Relaxed structures from a DFT study of these cases:
- a Si dangling bond (backed by two N and one O) with Al in place of the Si near the interface of SiO2 on Si3N4
- a Si dangling bond (backed by two N and one O) near the interface of SiO2 on Si3N4

They can include metastable forms and reference structures, such as a clean host or a free molecule. Learned potentials proposed many of the starting structures, and made any amorphous part.

A periodic cell (AlH10N81O75Si96), relaxed in HSE06:
263
Lattice="11.3 0 0 0 11.3 0 0.0291 0.0511 25.4063" pbc="T T T"
O 6.369 10.12 0.108
Si 6.871 8.591 0.235
N 1.722 6.406 0.299
Si 3.264 9.738 0.268
O 10.344 10.652 0.34
O 9.229 5.684 0.367
N 10.726 7.891 0.45
O 0.318 3.277 0.46
Al 10.094 3.98 0.7
O 5 5.912 0.794
N 4.218 8.365 0.793
N 1.71 9.262 0.816
Si 1.207 2 0.967
N 3.854 11.141 1.041
Si 6.113 4.806 1.152
Si 5.614 10.966 1.237
Si 3.483 3.758 1.331
N 8.687 3.068 1.377
N 6.361 1.127 1.468
Si 10.022 6.72 1.484
O 2.609 2.442 1.686
N 5.099 3.53 1.755
N 6.636 7.929 1.816
Si 1.516 6.084 1.928
Si 10.452 11.159 1.927
Si 7.974 1.553 2
N 11.119 5.433 1.995
N 0.439 1.075 2.151
N 2.694 4.92 2.295
N 8.953 0.327 2.391
N 7.182 5.27 2.422
Si 5.066 8.452 2.358
Si 1.341 9.204 2.514
Si 5.628 2.141 2.664
Si 8.11 3.849 2.812
N 11.073 9.805 2.806
N 5.285 10.089 2.753
Si 3.827 11.039 2.836
N 9.145 7.147 2.92
Si 7.391 6.916 2.972
N 1.457 7.514 3.006
H 10.349 9.173 3.116
N 7.151 2.538 3.34
H 3.606 6.971 3.448
N 2.428 10.203 3.443
N 4.383 1.27 3.596
Si 10.983 4.652 3.579
N 4.406 7.539 3.674
H 9.702 1.2 3.771
Si 0.641 1.75 3.797
N 0.882 3.474 3.761
N 9.507 3.921 3.816
Si 2.396 4.249 3.833
N 10.433 1.369 4.489
N 11.172 6.06 4.649
Si 9.644 6.745 4.57
N 6.814 7.392 4.577
N 2.437 5.689 4.695
Si 1.372 6.945 4.693
N 1.965 1.167 4.805
Si 3.546 1.869 5.043
N 3.446 3.539 4.97
Si 1.894 10.746 5.032
N 8.438 5.596 5.149
H 7.447 2.453 5.18
Si 5.231 7.234 5.152
Si 9.015 4.042 5.491
N 0.345 10.421 5.657
Si 10.294 0.336 5.771
Si 3.312 5 5.938
Si 7.77 6.887 5.937
N 9.251 7.819 5.853
N 8.032 2.748 5.97
N 4.863 5.691 6.01
N 1.873 7.714 6.181
N 3.068 10.17 6.196
N 8.93 10.71 6.277
H 10.797 5.084 6.431
H 5.55 10.694 6.41
N 5.058 8.303 6.543
N 4.164 1.553 6.652
N 10.147 4.356 6.693
Si 3.351 8.557 6.777
Si 9.294 9.121 6.9
Si 4.272 11.154 6.943
N 10.751 0.865 7.305
N 2.275 5.181 7.344
Si 5.779 5.295 7.429
N 6.983 6.585 7.404
Si 0.376 10.653 7.356
Si 7.45 2.511 7.552
N 6.045 3.567 7.658
Si 1.833 6.808 7.717
N 7.683 9.19 7.732
Si 7.974 10.924 7.735
Si 6.314 8.168 7.847
N 6.785 0.89 7.911
N 10.768 9.308 7.942
N 1.639 0.224 8.137
Si 4.661 2.558 8.066
N 0.579 3.172 8.276
Si 10.245 3.809 8.265
N 3.159 7.715 8.305
Si 0.536 1.506 8.409
N 8.92 2.726 8.507
Si 1.953 4.082 8.614
N 4.21 10.855 8.674
N 4.883 5.567 8.84
N 3.256 3.1 8.868
N 0.584 6.964 8.919
Si 5.653 0.383 9.22
N 8.867 11.179 9.182
Si 0.245 8.62 9.286
Si 4.286 7.042 9.431
Si 2.595 10.981 9.424
N 5.605 8.173 9.458
Si 9.405 1.47 9.577
N 10.221 4.872 9.608
H 5.249 5.002 9.596
N 5.078 1.868 9.69
N 1.697 9.558 9.859
N 11.086 1.275 9.966
N 1.716 4.857 10.146
H 9.384 4.841 10.169
Si 0.252 5.76 10.192
N 6.455 10.671 10.296
Si 3.554 2.308 10.402
N 2.405 1.003 10.662
Si 8.042 11.199 10.671
Si 5.867 9.157 10.839
N 10.908 8.692 10.879
N 8.439 1.593 10.974
N 3.862 6.511 11.026
H 8.802 7.05 11.031
Si 2.929 5.036 11.337
Si 0.648 0.867 11.366
Si 1.175 9.221 11.454
N 3.655 3.483 11.704
N 11.175 6.269 11.83
Si 9.976 7.55 11.757
O 7.054 8.76 11.912
N 4.479 9.178 11.917
N 8.703 10.775 12.226
Si 3.765 7.647 12.315
N 0.948 10.684 12.267
N 2.04 8.029 12.398
Si 9.076 1.187 12.485
N 10.785 1.601 12.596
O 2.235 5.427 12.768
Si 1.156 6.627 12.925
O 5.573 4.739 12.951
Si 7.445 9.948 12.996
N 6.092 11.068 13.035
Si 4.495 3.533 13.261
N 9.608 8.17 13.312
Si 4.622 10.241 13.318
H 10.177 8.982 13.52
O 3.271 11.112 13.516
O 5.382 2.242 13.605
O 8.022 1.665 13.652
N 4.651 7.063 13.757
Si 1.708 10.746 13.785
Si 5.998 5.966 13.916
O 7.446 6.755 13.883
Si 6.501 1.157 13.951
Si 0.094 1.87 14.147
O 1.101 3.118 14.282
O 0.84 6.887 14.506
Si 8.409 7.939 14.511
O 0.961 0.586 14.608
O 3.55 3.722 14.616
N 7.579 9.446 14.645
O 1.496 9.435 14.675
N 4.862 9.553 14.905
O 10.2 2.034 15.203
Si 4.518 7.928 15.247
O 6.196 5.17 15.325
Si 1.525 8.029 15.45
O 6.407 0.539 15.466
Si 2.213 3.292 15.461
Si 6.302 10.201 15.63
O 3.046 7.65 15.827
O 9.11 7.739 15.951
O 2.414 1.871 16.273
O 5.62 7.399 16.343
O 1.531 4.359 16.533
Si 6.323 5.97 16.718
Si 10.227 1.926 16.805
O 10.502 5.792 16.872
O 0.813 8.237 16.876
O 8.764 1.46 17.237
Si 9.29 6.789 17.243
O 6.189 9.976 17.246
O 0.097 0.943 17.299
O 7.812 6.105 17.348
Si 1.701 0.876 17.393
Si 0.178 4.635 17.435
O 10.534 3.341 17.471
O 1.978 10.552 17.501
O 5.468 5.11 17.745
Si 1.225 9.227 18.104
O 4.69 2.761 18.375
Si 7.974 1.769 18.598
O 7.279 3.231 18.571
Si 5.852 10.747 18.638
Si 5.803 3.884 18.724
O 9.645 7.518 18.662
O 4.395 0.131 18.773
O 6.841 0.683 18.789
O 2.279 1.537 18.755
O 11.111 9.68 18.757
O 0.481 4.994 18.97
Si 3.844 1.612 19.146
O 2.088 8.341 19.184
Si 9.983 8.837 19.558
O 9.018 1.542 19.803
O 8.574 9.585 19.79
O 6.048 9.797 19.946
O 5.743 4.583 20.172
O 3.833 6.515 20.223
Si 2.496 7.42 20.475
Si 0.728 4.903 20.558
O 3.945 2.082 20.683
O 1.846 3.757 20.739
O 1.308 6.386 20.928
Si 7.38 9.806 20.873
Si 4.837 5.559 21.083
O 10.593 8.727 21.071
Si 8.951 0.963 21.309
O 10.679 4.469 21.428
Si 3.135 3.19 21.536
O 7.662 11.278 21.548
O 10.234 11.342 21.629
O 2.87 8.417 21.703
O 4.003 4.492 21.974
O 5.812 6.468 21.979
O 7.302 8.638 22.004
O 8.962 2.357 22.16
Si 10.843 9.939 22.153
O 1.124 10.239 22.352
Si 10.103 3.436 22.569
O 2.672 2.385 22.823
Si 6.815 7.347 22.871
Si 2.195 9.183 22.945
O 11.305 2.547 23.12
O 8.102 6.382 23.275
O 10.148 9.454 23.524
O 1.507 4.524 23.688
Si 1.453 2.809 23.78
O 1.274 8.124 23.769
O 9.43 4.208 23.907
O 3.668 6.502 24.026
O 3.252 9.792 24.02
Si 8.314 5.301 24.441
N 6.123 7.729 24.383
Si 2.535 5.432 24.562
O 1.654 1.602 24.881
O 6.965 4.727 25.102
Si 4.701 7.143 25.134
Si 9.929 9.298 25.114
O 3.356 4.18 25.19
O 8.454 8.706 25.309
Si 1.084 7.98 25.359

A periodic cell (AlH10N81O75Si96, charge -1, net moment 1 μB), relaxed in HSE06:
263
Lattice="11.3 0 0 0 11.3 0 0.0291 0.0511 25.4063" pbc="T T T"
Al 9.733 2.71 0.075
O 6.328 10.109 0.123
Si 6.883 8.593 0.239
N 1.791 6.472 0.326
Si 3.255 9.73 0.291
O 9.032 5.917 0.374
N 10.729 7.901 0.443
O 10.352 10.646 0.387
O 0.031 3.217 0.604
O 5.005 5.902 0.788
N 4.218 8.357 0.798
N 1.703 9.282 0.837
Si 1.1 2.063 1.012
Si 6.11 4.772 1.127
N 3.825 11.137 1.063
N 8.459 2.947 1.316
Si 3.457 3.777 1.347
Si 5.569 10.931 1.263
Si 10.027 6.657 1.437
N 6.294 1.077 1.536
O 2.529 2.497 1.697
N 5.073 3.508 1.743
N 6.645 7.927 1.82
N 11.218 5.564 2.019
Si 1.546 6.144 1.956
Si 10.438 11.14 1.976
Si 7.882 1.473 2.074
N 0.438 1.043 2.198
N 2.718 4.958 2.322
N 7.159 5.237 2.411
Si 5.068 8.429 2.364
N 8.935 0.3 2.453
Si 1.337 9.217 2.541
Si 5.587 2.143 2.692
Si 8.092 3.808 2.745
N 11.059 9.783 2.849
N 5.247 10.065 2.777
Si 7.41 6.879 2.949
N 9.152 7.106 2.915
Si 3.803 11.038 2.856
N 1.533 7.563 3.056
H 10.343 9.107 3.075
N 7.108 2.527 3.389
Si 10.984 4.662 3.458
H 3.584 6.991 3.472
N 2.407 10.231 3.469
N 4.342 1.27 3.619
N 9.506 3.909 3.723
N 4.422 7.51 3.679
H 9.693 1.208 3.8
Si 0.63 1.765 3.82
N 0.876 3.482 3.756
Si 2.384 4.264 3.842
N 10.42 1.39 4.522
Si 9.659 6.723 4.554
N 6.828 7.343 4.573
N 2.436 5.695 4.722
N 11.181 6.043 4.653
Si 1.363 6.946 4.702
N 1.938 1.181 4.857
N 3.433 3.54 4.984
Si 3.521 1.873 5.061
Si 5.247 7.209 5.147
Si 1.885 10.757 5.051
H 7.427 2.457 5.155
N 8.476 5.557 5.167
Si 9.05 3.99 5.418
N 0.339 10.419 5.675
Si 10.293 0.335 5.783
N 9.252 7.802 5.85
N 8.035 2.73 5.946
Si 3.315 4.997 5.946
Si 7.788 6.845 5.928
N 4.869 5.678 6.025
N 1.873 7.716 6.201
N 3.07 10.168 6.208
H 10.908 4.926 6.31
N 8.933 10.701 6.284
H 5.554 10.69 6.419
N 5.068 8.29 6.541
N 10.224 4.238 6.605
N 4.164 1.552 6.668
Si 3.359 8.55 6.774
Si 9.292 9.103 6.889
Si 4.274 11.152 6.947
N 10.745 0.856 7.327
N 2.286 5.182 7.364
Si 5.791 5.285 7.431
N 6.997 6.571 7.405
Si 0.369 10.644 7.368
Si 7.465 2.506 7.527
N 6.059 3.558 7.662
Si 1.844 6.809 7.722
N 7.69 9.182 7.742
Si 7.981 10.913 7.736
Si 6.325 8.154 7.836
N 6.795 0.883 7.913
N 10.763 9.298 7.953
N 1.641 0.212 8.145
Si 4.675 2.554 8.07
Si 10.268 3.791 8.208
N 0.602 3.159 8.287
N 3.174 7.714 8.313
Si 0.545 1.496 8.413
N 8.929 2.728 8.493
Si 1.966 4.077 8.62
N 4.218 10.852 8.683
N 3.274 3.103 8.881
N 4.902 5.558 8.851
N 0.604 6.968 8.935
Si 5.663 0.381 9.219
N 8.873 11.179 9.184
Si 0.251 8.617 9.289
Si 4.3 7.035 9.427
Si 2.605 10.976 9.426
N 5.619 8.165 9.459
Si 9.412 1.474 9.565
N 10.234 4.872 9.55
H 5.273 4.999 9.608
N 5.091 1.863 9.701
N 1.704 9.557 9.868
N 11.091 1.272 9.972
H 9.361 4.895 10.053
N 1.715 4.844 10.157
Si 0.254 5.751 10.178
N 6.463 10.67 10.302
Si 3.567 2.304 10.405
N 2.414 1 10.669
Si 8.05 11.203 10.667
Si 5.876 9.153 10.832
N 10.914 8.691 10.886
N 8.448 1.597 10.971
N 3.867 6.506 11.028
H 8.805 7.05 11.031
Si 2.932 5.033 11.337
Si 0.658 0.867 11.363
Si 1.179 9.22 11.457
N 3.665 3.482 11.711
N 11.175 6.259 11.824
Si 9.983 7.546 11.755
O 7.056 8.759 11.918
N 4.485 9.175 11.917
N 8.707 10.778 12.227
Si 3.77 7.644 12.31
N 0.951 10.683 12.272
N 2.044 8.027 12.402
Si 9.084 1.189 12.479
N 10.792 1.601 12.597
O 2.24 5.427 12.771
O 5.593 4.739 12.95
Si 1.157 6.623 12.919
Si 7.448 9.951 12.993
N 6.094 11.069 13.038
Si 4.509 3.537 13.258
N 9.617 8.169 13.311
Si 4.626 10.24 13.314
H 10.179 8.99 13.505
O 3.275 11.111 13.522
O 5.393 2.246 13.611
O 8.032 1.662 13.655
N 4.662 7.06 13.754
Si 1.711 10.748 13.786
Si 6.012 5.969 13.913
O 7.458 6.759 13.884
Si 6.51 1.156 13.952
Si 0.108 1.879 14.14
O 1.131 3.116 14.258
O 0.84 6.887 14.503
Si 8.419 7.946 14.51
O 0.962 0.588 14.613
O 3.57 3.734 14.619
N 7.584 9.45 14.645
O 1.499 9.438 14.678
N 4.867 9.551 14.903
O 10.225 2.08 15.201
Si 4.525 7.925 15.243
O 6.215 5.174 15.323
Si 2.227 3.3 15.45
Si 1.53 8.028 15.445
O 6.411 0.539 15.468
Si 6.304 10.2 15.63
O 3.051 7.645 15.818
O 9.117 7.75 15.954
O 2.422 1.881 16.265
O 5.623 7.398 16.342
O 1.534 4.367 16.515
Si 6.334 5.973 16.717
Si 10.238 1.949 16.801
O 10.504 5.797 16.861
O 0.826 8.238 16.876
O 8.765 1.49 17.206
Si 9.301 6.799 17.246
O 6.183 9.975 17.247
O 0.102 0.955 17.289
Si 1.707 0.885 17.384
Si 0.19 4.65 17.431
O 7.82 6.117 17.351
O 10.553 3.352 17.491
O 1.983 10.563 17.488
O 5.48 5.105 17.736
Si 1.235 9.237 18.1
O 4.703 2.763 18.379
Si 7.985 1.771 18.58
O 7.292 3.236 18.579
Si 5.86 10.751 18.641
O 2.286 1.546 18.745
Si 5.814 3.889 18.73
O 9.667 7.522 18.663
O 11.118 9.687 18.748
O 4.401 0.136 18.785
O 6.846 0.691 18.756
O 0.508 5.03 18.954
Si 3.849 1.62 19.148
O 2.108 8.369 19.181
Si 9.999 8.846 19.565
O 9.045 1.511 19.759
O 8.583 9.581 19.783
O 6.066 9.811 19.951
O 5.751 4.602 20.167
O 3.84 6.534 20.204
Si 2.515 7.448 20.477
Si 0.731 4.944 20.55
O 3.933 2.101 20.681
O 1.835 3.785 20.741
O 1.317 6.421 20.917
Si 7.401 9.808 20.883
Si 4.847 5.587 21.078
O 10.613 8.749 21.073
Si 8.982 0.973 21.285
O 10.663 4.541 21.4
Si 3.131 3.219 21.532
O 7.691 11.29 21.532
O 10.268 0.062 21.61
O 2.891 8.434 21.707
O 4.004 4.518 21.954
O 5.812 6.508 21.957
O 7.323 8.643 22.007
O 8.981 2.398 22.077
Si 10.871 9.963 22.162
O 1.155 10.255 22.34
Si 10.086 3.496 22.532
O 2.676 2.423 22.825
Si 6.838 7.34 22.881
Si 2.211 9.193 22.959
O 11.32 2.63 23.062
O 8.094 6.348 23.249
O 10.184 9.502 23.534
O 1.493 4.575 23.719
Si 1.457 2.878 23.767
O 1.284 8.142 23.774
O 9.377 4.182 23.899
O 3.688 6.504 24.011
O 3.259 9.804 24.036
N 6.135 7.728 24.385
Si 8.319 5.339 24.505
Si 2.54 5.474 24.592
O 1.604 1.729 24.908
O 6.939 4.704 25.069
Si 4.713 7.139 25.137
Si 9.942 9.307 25.126
O 3.334 4.198 25.203
O 8.441 8.794 25.259
Si 1.08 8.002 25.372

A periodic cell (AlH10N81O75Si96, charge -2), relaxed in HSE06:
263
Lattice="11.3 0 0 0 11.3 0 0.0291 0.0511 25.4063" pbc="T T T"
Al 9.643 2.357 0.056
O 6.321 10.11 0.15
N 1.795 6.473 0.34
Si 6.864 8.591 0.25
Si 3.241 9.721 0.312
O 9.027 5.897 0.364
N 10.721 7.871 0.443
O 10.341 10.576 0.444
O 11.204 3.184 0.693
O 5.026 5.888 0.772
N 4.196 8.342 0.823
N 1.687 9.274 0.852
Si 1.024 2.086 1.01
Si 6.133 4.743 1.092
N 3.815 11.127 1.079
N 8.419 2.932 1.343
Si 3.445 3.757 1.339
Si 5.559 10.922 1.289
Si 10.018 6.62 1.423
N 6.286 1.056 1.58
O 2.49 2.496 1.679
N 5.069 3.489 1.725
N 6.63 7.923 1.832
N 11.224 5.557 2.029
Si 1.547 6.134 1.965
Si 10.424 11.129 2.004
Si 7.878 1.462 2.1
N 0.452 1.007 2.219
N 2.725 4.949 2.33
N 7.145 5.225 2.411
Si 5.053 8.419 2.377
N 8.93 0.291 2.528
Si 1.321 9.208 2.554
Si 5.58 2.143 2.706
Si 8.073 3.789 2.752
N 5.226 10.052 2.801
Si 7.4 6.86 2.94
N 9.144 7.081 2.912
N 11.049 9.767 2.89
Si 3.786 11.032 2.867
N 1.534 7.553 3.068
H 10.334 9.073 3.065
N 7.081 2.524 3.44
Si 10.978 4.634 3.444
H 3.58 6.968 3.483
N 2.396 10.218 3.486
N 4.321 1.266 3.627
N 9.498 3.901 3.733
N 4.411 7.495 3.694
H 9.692 1.187 3.809
Si 0.629 1.748 3.819
N 0.875 3.467 3.771
Si 2.38 4.251 3.843
N 10.42 1.392 4.537
Si 9.654 6.702 4.545
N 6.825 7.328 4.579
N 2.429 5.681 4.732
N 11.176 6.027 4.659
Si 1.353 6.931 4.703
N 1.931 1.171 4.883
N 3.428 3.53 4.996
Si 3.513 1.863 5.066
H 7.432 2.454 5.147
Si 5.245 7.194 5.15
Si 1.879 10.749 5.059
N 8.474 5.542 5.185
Si 9.053 3.976 5.42
N 0.334 10.41 5.691
Si 10.293 0.331 5.786
N 9.249 7.792 5.848
Si 3.31 4.985 5.949
Si 7.787 6.834 5.928
N 8.038 2.717 5.954
N 4.863 5.668 6.037
N 1.87 7.704 6.208
N 3.064 10.158 6.222
H 10.911 4.911 6.306
N 8.935 10.694 6.292
H 5.552 10.678 6.43
N 5.065 8.279 6.547
N 10.228 4.227 6.613
N 4.163 1.542 6.678
Si 3.355 8.539 6.774
Si 9.29 9.092 6.884
Si 4.27 11.142 6.952
N 10.737 0.848 7.342
N 2.286 5.173 7.376
Si 5.791 5.277 7.435
N 6.995 6.564 7.412
Si 0.363 10.637 7.378
Si 7.466 2.499 7.527
N 6.059 3.55 7.671
Si 1.843 6.8 7.724
N 7.688 9.174 7.747
Si 7.982 10.903 7.738
Si 6.323 8.146 7.834
N 6.797 0.875 7.921
N 10.76 9.289 7.964
Si 4.675 2.546 8.07
N 1.638 0.205 8.155
Si 10.266 3.786 8.213
N 0.601 3.151 8.302
N 3.171 7.706 8.32
Si 0.543 1.49 8.417
N 8.927 2.725 8.505
Si 1.967 4.069 8.626
N 4.218 10.846 8.693
N 3.275 3.096 8.887
N 4.904 5.55 8.858
N 0.607 6.96 8.946
Si 5.665 0.375 9.22
N 8.873 11.17 9.19
Si 0.252 8.609 9.294
Si 4.299 7.028 9.427
Si 2.607 10.97 9.429
N 5.618 8.158 9.462
Si 9.414 1.465 9.566
N 10.235 4.864 9.561
H 5.278 4.995 9.616
N 5.094 1.856 9.707
N 1.706 9.551 9.874
N 11.092 1.263 9.979
H 9.364 4.878 10.068
N 1.715 4.834 10.167
Si 0.255 5.744 10.185
N 6.462 10.665 10.308
Si 3.571 2.299 10.406
N 2.417 0.995 10.678
Si 8.049 11.196 10.669
Si 5.873 9.148 10.83
N 10.918 8.686 10.894
N 8.451 1.587 10.978
N 3.869 6.501 11.03
H 8.808 7.048 11.041
Si 2.935 5.029 11.341
Si 0.664 0.859 11.364
Si 1.184 9.215 11.462
N 3.678 3.482 11.711
N 11.177 6.253 11.835
Si 9.989 7.542 11.763
O 7.05 8.75 11.921
N 4.482 9.174 11.917
N 8.708 10.765 12.228
Si 3.773 7.64 12.31
N 0.956 10.677 12.279
N 2.049 8.021 12.407
Si 9.091 1.174 12.481
N 10.795 1.589 12.6
O 2.246 5.424 12.777
O 5.619 4.741 12.937
Si 1.162 6.62 12.925
Si 7.445 9.944 12.992
N 6.095 11.066 13.038
Si 4.534 3.539 13.246
N 9.625 8.171 13.318
Si 4.623 10.239 13.312
H 10.183 8.996 13.504
O 3.277 11.119 13.527
O 5.42 2.249 13.597
O 8.049 1.642 13.668
N 4.672 7.054 13.751
Si 1.714 10.747 13.793
Si 6.026 5.969 13.909
O 7.472 6.761 13.888
Si 6.52 1.149 13.953
Si 0.126 1.881 14.133
O 1.19 3.085 14.2
O 0.847 6.888 14.509
Si 8.428 7.952 14.517
O 0.945 0.572 14.623
O 3.606 3.737 14.611
N 7.582 9.448 14.645
O 1.523 9.432 14.681
N 4.864 9.544 14.897
O 10.266 2.155 15.201
Si 4.533 7.917 15.24
O 6.229 5.169 15.315
Si 2.252 3.296 15.419
O 6.405 0.534 15.467
Si 1.542 8.025 15.454
Si 6.297 10.196 15.629
O 3.062 7.63 15.819
O 9.126 7.768 15.961
O 2.431 1.885 16.25
O 5.64 7.392 16.33
O 1.541 4.377 16.449
Si 6.353 5.968 16.711
Si 10.257 1.995 16.802
O 10.518 5.809 16.84
O 0.84 8.248 16.882
O 8.769 1.557 17.165
Si 9.318 6.808 17.248
O 6.161 9.965 17.238
O 0.106 0.977 17.277
O 7.841 6.115 17.336
Si 1.711 0.903 17.382
Si 0.229 4.678 17.405
O 10.594 3.38 17.516
O 1.977 10.581 17.488
O 5.503 5.102 17.729
Si 1.236 9.253 18.11
O 4.715 2.785 18.39
Si 8.002 1.775 18.563
O 7.308 3.241 18.61
Si 5.854 10.768 18.625
O 6.847 0.703 18.681
O 2.292 1.574 18.735
Si 5.833 3.903 18.748
O 9.679 7.526 18.664
O 11.114 9.691 18.749
O 4.399 0.161 18.771
O 0.621 5.091 18.894
Si 3.853 1.643 19.154
O 2.127 8.403 19.184
Si 9.996 8.852 19.579
O 9.077 1.441 19.7
O 8.571 9.569 19.782
O 6.061 9.843 19.937
O 5.768 4.643 20.167
O 3.851 6.561 20.199
Si 0.766 4.968 20.506
Si 2.527 7.474 20.482
O 3.943 2.111 20.687
O 1.889 3.825 20.703
O 1.329 6.45 20.903
Si 7.391 9.845 20.88
Si 4.857 5.62 21.083
O 10.611 8.758 21.082
Si 8.997 0.997 21.267
O 10.68 4.559 21.27
Si 3.148 3.244 21.538
O 7.683 11.334 21.493
O 10.258 0.057 21.611
O 2.894 8.457 21.716
O 8.987 2.459 21.952
O 4.03 4.538 21.955
O 5.806 6.559 21.952
O 7.279 8.71 22.02
Si 10.858 9.97 22.186
O 1.145 10.256 22.358
Si 10.086 3.547 22.458
O 2.688 2.46 22.832
O 0.061 2.682 22.896
Si 6.809 7.401 22.897
Si 2.202 9.197 22.978
O 8.073 6.465 23.278
O 10.174 9.49 23.549
Si 1.419 2.9 23.729
O 9.381 4.375 23.664
O 1.477 4.598 23.722
O 1.28 8.138 23.785
O 3.673 6.511 24.014
O 3.249 9.804 24.057
N 6.084 7.772 24.389
Si 8.344 5.357 24.451
Si 2.531 5.475 24.599
O 1.545 1.785 24.893
O 6.96 4.712 25.031
Si 4.697 7.134 25.149
Si 9.922 9.276 25.14
O 3.335 4.207 25.202
O 8.42 8.766 25.263
Si 1.069 7.993 25.384
